Q: What does LAK on r2SCAN geometries give for hexagonal ZnO (P63mc) with Ge substituting for 2.78% of the Zn atoms (1.2×10²¹ cm⁻³) (periodic dopant array, charge state q = 0, cell fixed to the undoped r2SCAN lattice, local symmetry 3m, no SOC) (remark: the same calculation in HSE06 missed its lab check; another form is close in energy, and other methods may prefer it)?
A: The calculated Δ(EC − EV) on doping for the host-like band edges is -0.178 eV.

Q: What does TASK on r2SCAN geometries give for ZnO (P63mc) with Bi on 2.78% of the Zn sites (1.2×10²¹ cm⁻³) (periodic array of neutral dopants, at the undoped r2SCAN lattice, no spin-orbit coupling) (remark: the same calculation in HSE06 missed its lab check)?
A: The calculated Δ(EC − EV) on doping for the host-like band edges is 0.238 eV.

Task: estimate the LAK on r2SCAN geometries result for rutile GeO2 (P42/mnm) doped with Mo on 6.25% of the Ge sites (2.2×10²¹ cm⁻³) (periodic dopants in the neutral charge state, lattice vectors of the r2SCAN-relaxed undoped host, spin-orbit effects omitted) (remark: not checked against measurements; other states lie between the host-like edges).
Answer: calculated Δ(EC − EV) on doping for the host-like band edges 0.315 eV

Q: What does LAK on r2SCAN geometries give for GaAs (F-43m) with Sb on 1.56% of the As sites (3.4×10²⁰ cm⁻³) (periodic array of neutral dopants, at the undoped r2SCAN lattice, no spin-orbit coupling) (remark: the same calculation in HSE06 missed its lab check)?
A: The calculated Δ(EC − EV) on doping for the host-like band edges is -0.012 eV.

Task: estimate the HSE06 on r2SCAN+rVV10 geometries result for 2H-MoS2 (P63/mmc) with O on 6.25% of the S sites (2.3×10²¹ cm⁻³) (bulk layered crystal, periodic array of neutral dopants, at the undoped r2SCAN+rVV10 lattice, no spin-orbit coupling) (remark: this method missed its lab check; other states lie between the host-like edges).
Answer: calculated Δ(EC − EV) on doping for the host-like band edges 0.021 eV

Task: estimate the TASK on r2SCAN geometries result for ZnTe (space group F-43m) doped with 5.6×10²⁰ cm⁻³ P occupying 3.12% of the Te sublattice (non-SOC calculation, ordered array of charge-neutral dopants, undoped r2SCAN+rVV10 cell parameters) (remark: the same calculation in HSE06 missed its lab check).
Answer: calculated Δ(EC − EV) on doping for the host-like band edges -0.044 eV

Q: What does r2SCAN give for SiC (polytype 4H, P63mc) with 7.6×10²⁰ cm⁻³ of S impurities at 1.56% occupancy of the Si sublattice (neutral dopants in a periodic cell, on a hexagonal site adjacent to 4 C, pure-host r2SCAN lattice, site symmetry m, spin-orbit coupling excluded) (remark: not checked against measurements; another form is close in energy, and other methods may prefer it; other states lie between the host-like edges)?
A: The calculated Δ(EC − EV) on doping for the host-like band edges is -0.030 eV.

Q: What does LAK on r2SCAN geometries give for GaP (space group F-43m) doped with 3.9×10²⁰ cm⁻³ Mg occupying 1.56% of the Ga sublattice (periodic dopants in the neutral charge state, lattice vectors of the r2SCAN-relaxed undoped host, spin-orbit effects omitted) (remark: the same calculation in HSE06 missed its lab check)?
A: The calculated Δ(EC − EV) on doping for the host-like band edges is -0.017 eV.

Task: estimate the TASK on r2SCAN geometries result for rutile GeO2 (P42/mnm) with Si at 2.08% of the Ge positions and a dopant density of 7.5 × 10²⁰ /cm³ (periodic dopants in the neutral charge state, lattice vectors of the r2SCAN-relaxed undoped host, spin-orbit effects omitted) (remark: the same calculation in HSE06 missed its lab check).
Answer: calculated Δ(EC − EV) on doping for the host-like band edges 0.003 eV

Q: What does TASK on r2SCAN geometries give for AlP (space group F-43m) doped with 7.6×10²⁰ cm⁻³ Ge occupying 3.12% of the Al sublattice (periodic dopants in the neutral charge state, lattice vectors of the r2SCAN-relaxed undoped host, spin-orbit effects omitted) (remark: the same calculation in HSE06 missed its lab check; dopant states pin the Fermi level, so the carrier count is an estimate)?
A: The calculated Δ(EC − EV) on doping for the host-like band edges is -0.019 eV.

Q: What does LAK on r2SCAN geometries give for 4H-SiC (P63mc) with Cd on 2.78% of the C sites (1.3×10²¹ cm⁻³) (periodic array of neutral dopants, site beside 4 Si (hexagonal), at the undoped r2SCAN lattice, site symmetry 3m, no spin-orbit coupling) (remark: not checked against measurements; another form is close in energy, and other methods may prefer it)?
A: The calculated Δ(EC − EV) on doping for the host-like band edges is 0.208 eV.

Task: estimate the r2SCAN result for Sc-doped ZnO (P63mc, 1.39% of Zn sites substituted, 5.9×10²⁰ cm⁻³) (periodic dopants in the neutral charge state, lattice vectors of the r2SCAN-relaxed undoped host, spin-orbit effects omitted) (remark: the same calculation in HSE06 missed its lab check).
Answer: calculated Δ(EC − EV) on doping for the host-like band edges 0.029 eV